Simulation summary

1. an extra Ir atom in amorphous Pd80Si20, relaxed from the largest voids, mean over sites: RPBE on r2SCAN geometries (remark: not checked against measurements; a learned potential made the glass; some hops end in hardly any well) formation energy of the saddle-point configuration of the lowest-barrier hop, with μ_Ir = E(bulk Ir) 1.95 eV
2. Ge-doped monoclinic ZrO<sub>2</sub> (P21/c) with 6.25% of cation sites substituted, coherent with the (111) plane of the polar phase at -1% biaxial strain, in its own most stable orientation, one SQS supercell (Zr<sub>30</sub>Ge<sub>2</sub>O<sub>64</sub>): r2SCAN+rVV10 (remark: not checked against measurements; the monoclinic phase is strongly distorted) smallest of the three pseudocubic lattice parameters 5.064 Å, intermediate pseudocubic lattice parameter 5.162 Å, longest edge of the pseudocubic cell 5.377 Å
3. a-SiO<sub>2</sub> with 4.1 surface OH sites per nm², band of the O-H stretch of hydrogen-bonded OH bonded to Si (2 modes per cell) at the reacting site after the step O-H* + Si(nPr)(OMe)3 → O-Si(nPr)(OMe)2* + MeOH, 1.5 nm² per periodic cell: PBEsol (remark: one small patch, and a learned potential made the glass; the product may have lower forms) average bond length for the stretching mode 0.998 Å
4. a-HfO<sub>2</sub> slab with 6.7 surface OH per nm², (cyclopentadienyl)tris(dimethylamido)hafnium adsorbed on a full inhibitor layer of (dimethylamino)trimethylsilane (bound by SiMe3(NMe2) + H* → SiC3H9* + C2H7N; 2.5 per nm²), less one molecule per cell,, 1.19 nm² supercell, gas pressure 10 Pa: transition-state theory on r2SCAN+rVV10 (remark: not checked against measurements; one patch of a glass that a learned potential made; with estimated vibrations) log10 of the fractional coverage of physisorbed or chemisorbed intact molecules in equilibrium with the gas at 250 °C, not counting reactions -5.2
5. La2PBr2 (P-3m1), r2SCAN structure: PBEsol (remark: without dispersion, so weakly bound layers or chains may lie too far apart) ballistic conductance per unit area across the (0001) plane 0.0290 ×10¹⁵ S/m², ballistic conductance per unit area across the (10-10) plane 0.276 ×10¹⁵ S/m², ballistic conductance per unit area across the (11-20) plane 0.277 ×10¹⁵ S/m², ballistic conductance per unit area across the (10-11) plane 0.260 ×10¹⁵ S/m²
6. hydrogen interstitial (H_i) in a-In-Ga-Zn-O with In:Ga:Zn = 3:1:1, S2 (168-atom structural model): DD-PBE0 + transition-state theory with r2SCAN prefactors (remark: a learned potential made the glass; the activation energy is too high, to judge by measurements; the highest saddle's energy is only estimated) base-10 logarithm of the defect diffusivity in cm²/s at 100 °C in the +1 charge state -18.7, base-10 logarithm of the defect diffusivity in cm²/s at 200 °C in the +1 charge state -14.9, base-10 logarithm of the defect diffusivity in cm²/s at 300 °C in the +1 charge state -12.5, base-10 logarithm of the defect diffusivity in cm²/s at 400 °C in the +1 charge state -10.8
7. wurtzite GaN (P63mc), interstitial F next to interstitial H, charge 0, Cs symmetry, local vibrational mode: the 2nd highest of 8, a bend or wag of H across its bond to N: PBEsol at r2SCAN's lattice vibrational frequency in the harmonic approximation 979 cm-1
8. aqueous conversion of [Cu(C3H6NO2)(H2O)4]⁺ (octahedral, doublet, ligand bound by 1 amine N and 1 carboxyl O) to [Cu(C3H6NO2)(H2O)2]⁺ (square planar, doublet, ligand bound by 1 amine N and 1 carboxyl O), balanced by liquid water; ligand, in any protonation state: L-alaninate: r2SCAN-D4/SMD//B3LYP-D4 with no outer waters (remark: not checked against measurements) ΔG°(25 °C) 7.7 kJ/mol
9. gaseous AlH2(SH), name: dihydrido(sulfanyl)aluminium: ωB97X-D3(BJ) Hirshfeld charge on Al 0.46 e, Hirshfeld atomic charge of each terminal H bound to the Al centre -0.15 e, Hirshfeld charge on the SH ligand -0.16 e
10. N⁺ + I + 2e⁻ channel of gas-phase NI electron ionization: CCSD(T)//ωB97X-D3(BJ) (remark: not checked against measurements) thermochemical reaction threshold ΔE(0 K) 16.03 eV
11. gas-phase ion-pair formation e⁻ + SnCl3(OPh) → SnCl3⁻ + OPh⁺ + e⁻: ωB97M-V//ωB97X-D3(BJ) (remark: not checked against measurements) thermochemical reaction threshold ΔE(0 K) 6.80 eV
12. Ge dangling bond with three Ge back-bonds in the near-interface region of Ge(001) covered by GeO<sub>2</sub>, 1.5 Å into the Ge from interface 2, total charge 0, reaction: Ge• + H2O → Ge-OH + H: HSE06 (remark: one path at one site in one model; the released atom ends up bonded, not free; an end point may not be fully relaxed; the path dips below its end; not checked against measurements) final-state energy on the reaction path, measured from the unreacted neutral dangling bond and isolated H<sub>2</sub>O 1.23 eV